DFT results

We ran PBEsol+DMFT on TiFe2Al (space group P4/mmm) and found that its largest lasting moment of a d shell in the paramagnet is 0.333 μB, its largest instantaneous moment of a d shell is 1.687 μB and its mass enhancement of the quasiparticles is 1.442. We ran PBEsol+DMFT on MoPdCoNiGe2 (space group P4mm) (2 + 2 superlattice) and found that its largest lasting moment of a d shell in the paramagnet is 0.265 μB, its largest instantaneous moment of a d shell is 1.816 μB and its mass enhancement of the quasiparticles is 1.351. When MnIr2Co (space group P4/mmm) is calculated with PBEsol+DMFT, the largest lasting moment of a d shell in the paramagnet is 2.089 μB and the largest instantaneous moment of a d shell is 2.769 μB. When MgMnMo2O8 (space group P-1) (2 + 2 superlattice) is calculated with PBEsol+DMFT (remark: not the ground state), the largest lasting moment of a d shell in the paramagnet is 4.731 μB and the largest instantaneous moment of a d shell is 4.760 μB. We ran PBEsol+DMFT on α-VIr and found that its largest lasting moment of a d shell in the paramagnet is 0.286 μB, its largest instantaneous moment of a d shell is 1.841 μB and its mass enhancement of the quasiparticles is 1.342. We ran PBEsol+DMFT on Cr2Co (space group Fd-3m) and found that its largest lasting moment of a d shell in the paramagnet is 0.374 μB, its largest instantaneous moment of a d shell is 1.905 μB and its mass enhancement of the quasiparticles is 1.463. When Fe6Al2N (space group P4/mmm) is calculated with PBEsol+DMFT, the largest lasting moment of a d shell in the paramagnet is 1.585 μB, the largest instantaneous moment of a d shell is 2.213 μB and the mass enhancement of the quasiparticles is 3.150. We ran PBEsol+DMFT on Sc2Ru3Co (space group R-3m) and found that its largest lasting moment of a d shell in the paramagnet is 0.401 μB, its largest instantaneous moment of a d shell is 1.534 μB and its mass enhancement of the quasiparticles is 1.359. When FeCoPt2Ni2 (space group P-6m2) (2 + 2 superlattice) is calculated with PBEsol+DMFT, the largest lasting moment of a d shell in the paramagnet is 2.609 μB and the largest instantaneous moment of a d shell is 2.813 μB. We ran PBEsol+DMFT on Pd4NiCu3 (space group P4/mmm) and found that its largest lasting moment of a d shell in the paramagnet is 0.903 μB and its largest instantaneous moment of a d shell is 1.057 μB. When Mo2AsP (space group Pmm2) (2 + 2 superlattice) is calculated with PBEsol+DMFT, the largest lasting moment of a d shell in the paramagnet is 0.112 μB, the largest instantaneous moment of a d shell is 1.745 μB and the mass enhancement of the quasiparticles is 1.104. We ran PBEsol+DMFT on NbWIr6 (space group P-6m2) (1 + 1 superlattice) and found that its largest lasting moment of a d shell in the paramagnet is 0.000 μB, its largest instantaneous moment of a d shell is 1.698 μB and its mass enhancement of the quasiparticles is 1.006. When La2VWN4 (space group P4/mmm) (1 + 1 superlattice) is calculated with PBEsol+DMFT, the largest lasting moment of a d shell in the paramagnet is 0.333 μB, the largest instantaneous moment of a d shell is 1.736 μB and the mass enhancement of the quasiparticles is 1.248. We ran PBEsol+DMFT on Pd3Sn (space group Pmmn) and found that its largest lasting moment of a d shell in the paramagnet is 0.015 μB, its largest instantaneous moment of a d shell is 0.673 μB and its mass enhancement of the quasiparticles is 1.032. We ran PBEsol+DMFT on LuScMn2Ru2Si2Ge2 (space group P2) (2 + 2 superlattice) and found that its largest lasting moment of a d shell in the paramagnet is 2.758 μB and its largest instantaneous moment of a d shell is 3.093 μB. We ran PBEsol+DMFT on Rh3Ni (space group Pm-3m) and found that its largest lasting moment of a d shell in the paramagnet is 0.291 μB, its largest instantaneous moment of a d shell is 1.302 μB and its mass enhancement of the quasiparticles is 1.486.